Simulation summary

- Tm-doped tetragonal (P42/nmc) Hf0.5Zr0.5O2 with Tm on 12.5% of cation sites and compensating vacancies on 3.12% of O sites, stress-free, one quasi-random Hf14Zr14Tm4O62 cell: r2SCAN+rVV10 (remark: not checked against measurements; the tetragonal cell is distorted, and is tetragonal only on average) mean optical permittivity 4.81
- HfO2:Al,H (P21/c monoclinic) with 6.25% cation-site Al and 3.12% anion-site H, stress-free, one quasi-random Hf30Al2O62H2 cell: HSE06 (remark: not checked against measurements) mean optical permittivity 4.22
- tetragonal HfO2:Y,Mo (P42/nmc, 6.25% Y and 3.12% Mo relative to all cations), stress-free, one quasi-random Hf29Y2MoO64 cell: HSE06 (remark: not checked against measurements; the tetragonal cell is distorted, and is tetragonal only on average; the cell is held, and may deform if free) mean optical permittivity 4.45
- Hf0.5Zr0.5O2:La,F (P21/c monoclinic) with 12.5% cation-site La and 6.25% anion-site F, stress-free, one quasi-random Hf14Zr14La4O60F4 cell: LDA (remark: not checked against measurements) mean optical permittivity 4.93
- tetragonal Hf0.5Zr0.5O2:Sc,Mo (P42/nmc, 12.5% Sc and 6.25% Mo relative to all cations), stress-free, one quasi-random Hf13Zr13Sc4Mo2O64 cell: r2SCAN+rVV10 (remark: not checked against measurements) mean optical permittivity 5.03
- Hf0.5Zr0.5O2:La,H (P21/c monoclinic) with 6.25% cation-site La and 3.12% anion-site H, stress-free, one quasi-random Hf15Zr15La2O62H2 cell: HSE06 (remark: not checked against measurements) mean optical permittivity 4.40
- Sc-doped tetragonal (P42/nmc) Hf0.25Zr0.75O2 with Sc on 12.5% of cation sites and compensating vacancies on 3.12% of O sites, stress-free, one quasi-random Zr21Hf7Sc4O62 cell: PBEsol (remark: not checked against measurements) mean optical permittivity 5.41
- HfO2:Al,H (P21/c monoclinic) with 3.12% cation-site Al and 1.56% anion-site H, stress-free, one quasi-random Hf31AlO63H cell: r2SCAN+rVV10 (remark: not checked against measurements) mean optical permittivity 4.54
- tetragonal P42/nmc HfO2 with Gd substituting 12.5% of the cation sites and F substituting 6.25% of the anion sites, stress-free, one quasi-random Hf28Gd4O60F4 cell: r2SCAN+rVV10 (remark: not checked against measurements; the tetragonal cell is distorted, and is tetragonal only on average) mean optical permittivity 4.56
- Pr-doped tetragonal (P42/nmc) HfO2 with Pr on 18.8% of cation sites and compensating vacancies on 4.69% of O sites, stress-free, one quasi-random Hf26Pr6O61 cell: r2SCAN+rVV10 (remark: not checked against measurements; the tetragonal cell is distorted, and is tetragonal only on average; nearer to cubic than to tetragonal) mean optical permittivity 4.64
- monoclinic (P21/c) ZrO2 with Ga on 3.12% of the cation sites and V on 3.12% of the cation sites, stress-free, one quasi-random Zr30GaVO64 cell: HSE06 (remark: not checked against measurements) mean optical permittivity 4.56
- tetragonal HfO2:Al,W (P42/nmc, 6.25% Al and 3.12% W relative to all cations), stress-free, one quasi-random Hf29Al2WO64 cell: HSE06 (remark: not checked against measurements; the tetragonal cell is distorted, and is tetragonal only on average) mean optical permittivity 4.34
- tetragonal ZrO2:Sr,Nb (P42/nmc, 3.12% Sr and 6.25% Nb relative to all cations), stress-free, one quasi-random Zr29Nb2SrO64 cell: LDA (remark: not checked against measurements) mean optical permittivity 5.61
- polar orthorhombic ZrO2 (space group 29) with cation-site Al at 12.5% and compensating O vacancies on 3.12% of the O sublattice, (001) film at +2% biaxial strain, one quasi-random Zr28Al4O62 cell: r2SCAN+rVV10 (remark: not checked against measurements; the polar phase is strongly distorted; a more distorted form of the stress-free polar phase is lower) mean optical permittivity 4.75
- monoclinic (P21/c) Hf0.5Zr0.5O2 with Se on 6.25% of the anion sites, stress-free, one quasi-random Hf16Zr16O60Se4 cell: LDA (remark: not checked against measurements) mean optical permittivity 6.00
- Ca-substituted m-phase Hf0.75Zr0.25O2 (P21/c) with a Ca cation fraction of 6.25% and a compensating O-vacancy fraction of 3.12%, stress-free, one quasi-random Hf23Zr7Ca2O62 cell: r2SCAN+rVV10 (remark: not checked against measurements) mean optical permittivity 4.53
- tetragonal (P42/nmc) ZrO2 with Mg on 6.25% of the cation sites and Nb on 12.5% of the cation sites, stress-free, one quasi-random Zr26Nb4Mg2O64 cell: PBEsol (remark: not checked against measurements) mean optical permittivity 5.65
- polar orthorhombic ZrO2 (space group 29) with cation-site Na at 6.25% and compensating O vacancies on 4.69% of the O sublattice, stress-free, one quasi-random Zr30Na2O61 cell: r2SCAN+rVV10 (remark: not checked against measurements) mean optical permittivity 4.84
- polar orthorhombic (Pca21) ZrO2 with Al on 6.25% of the cation sites and Cl on 3.12% of the anion sites, stress-free, one quasi-random Zr30Al2O62Cl2 cell: r2SCAN (remark: not checked against measurements) mean optical permittivity 4.92
- monoclinic (P21/c) HfO2 with Ba on 6.25% of the cation sites and Nb on 12.5% of the cation sites, stress-free, one quasi-random Hf26Nb4Ba2O64 cell: LDA (remark: not checked against measurements) mean optical permittivity 5.25
- Eu-doped tetragonal (P42/nmc) HfO2 with Eu on 18.8% of cation sites and compensating vacancies on 4.69% of O sites, stress-free, one quasi-random Hf26Eu6O61 cell: LDA (remark: not checked against measurements; the tetragonal cell is distorted, and is tetragonal only on average; nearer to cubic than to tetragonal) mean optical permittivity 5.03
- polar orthorhombic ZrO2 (space group 29) with cation-site Tb at 18.8% and compensating O vacancies on 4.69% of the O sublattice, stress-free, one quasi-random Zr26Tb6O61 cell: r2SCAN+rVV10 (remark: not checked against measurements; the polar phase is strongly distorted; a more distorted form of the stress-free polar phase is lower) mean optical permittivity 4.84
- polar Pca2₁ phase of Hf0.5Zr0.5O2 with 3.12 cat.% Ba and 6.25 cat.% Ta, stress-free, one quasi-random Zr15Hf14Ta2BaO64 cell: HSE06 (remark: not checked against measurements) mean optical permittivity 4.59
- polar orthorhombic (Pca21) HfO2 with Sc on 6.25% of the cation sites and H on 3.12% of the anion sites, stress-free, one quasi-random Hf30Sc2O62H2 cell: LDA (remark: not checked against measurements) mean optical permittivity 5.18
- Eu-doped tetragonal (P42/nmc) Hf0.5Zr0.5O2 with Eu on 12.5% of cation sites and compensating vacancies on 3.12% of O sites, stress-free, one quasi-random Hf14Zr14Eu4O62 cell: PBEsol (remark: not checked against measurements; the tetragonal cell is distorted, and is tetragonal only on average; nearer to cubic than to tetragonal) mean optical permittivity 5.26
- polar orthorhombic (Pca21) HfO2 with Li on 6.25% of the cation sites and compensating vacancies on 4.69% of the O sites, stress-free, one quasi-random Hf30Li2O61 cell: r2SCAN+rVV10 (remark: not checked against measurements) mean optical permittivity 4.55
- Hf0.5Zr0.5O2:N,F in the polar Pca21 orthorhombic phase, 3.12% N and 3.12% F anion-site substitution, stress-free, one quasi-random Hf16Zr16O60N2F2 cell: r2SCAN+rVV10 (remark: not checked against measurements) mean optical permittivity 4.93
- Ho-doped tetragonal (P42/nmc) Hf0.5Zr0.5O2 with Ho on 12.5% of cation sites and compensating vacancies on 3.12% of O sites, stress-free, one quasi-random Hf14Zr14Ho4O62 cell: PBEsol (remark: not checked against measurements; the tetragonal cell is distorted, and is tetragonal only on average) mean optical permittivity 5.23
- polar orthorhombic HfO2 (space group 29) with cation-site K at 6.25% and compensating O vacancies on 4.69% of the O sublattice, stress-free, one quasi-random Hf30K2O61 cell: r2SCAN (remark: not checked against measurements; the polar phase is strongly distorted) mean optical permittivity 4.56
- Pr-doped tetragonal (P42/nmc) ZrO2 with Pr on 18.8% of cation sites and compensating vacancies on 4.69% of O sites, stress-free, one quasi-random Zr26Pr6O61 cell: r2SCAN (remark: not checked against measurements; the tetragonal cell is distorted, and is tetragonal only on average; nearer to cubic than to tetragonal) mean optical permittivity 4.89
- (Y, V) co-doped monoclinic HfO2 (P21/c) with 9.38% Y and 9.38% V on the cation sites, stress-free, one quasi-random Hf26Y3V3O64 cell: r2SCAN (remark: not checked against measurements) mean optical permittivity 4.82
- Al-doped tetragonal (P42/nmc) Hf0.25Zr0.75O2 with Al on 12.5% of cation sites and compensating vacancies on 3.12% of O sites, stress-free, one quasi-random Zr21Hf7Al4O62 cell: LDA (remark: not checked against measurements; the tetragonal cell is distorted, and is tetragonal only on average) mean optical permittivity 5.17